Computed values

According to r²SCAN, Ba$_{2}$Cd$_{9}$Zn$_{8}$ [R-3m, #166] has a calculated bandgap energy of 0.00 eV.

At the PBE level, MoFeP [Pnma] shows a calculated bandgap energy of 0.00 eV.